| Crystal | Symmetry | System | Theory | Result |
|---|---|---|---|---|
| Y8P4S3 | C2/m | - | linear response in r2SCAN | electron-phonon coupling λ 0.33 |
| BaIn4Se7 | Pc | - | r2SCAN+rVV10 | magnetic moment 0.0 μB per atom |
| CaMg4Zn | Pmma | wavelength: 300, thickness: 10 | PBEsol, from the optical spectrum | plasma energy of the free electrons 4.95 eV |
| orthorhombic InV2O5 | Cmcm, #63 | - | r2SCAN, from the optical spectrum | plasma energy of the free electrons 1.54 eV |
| monoclinic AgCd2AlSe2S2 | Cm, #8 | - | strained cells' levels (r2SCAN, without spin-orbit coupling) | electrons' deformation potential 4.0 eV |
| hexagonal Mg2Sn3O8 | P63mc, #186 | - | r2SCANh | magnetic moment 0.0 μB per atom |
| Ruddlesden–Popper Ba3Sn2O7 | - | - | HSE06 hybrid DFT | computed least direct gap 3.95 eV; computed band gap with spin-orbit coupling 3.61 eV; density 6.86 g/cm³; energy above competing phases -1 meV/atom |
| SrGa2Sb2O7 | R32 | - | r2SCAN meta-GGA | formation energy -2.0 eV per atom |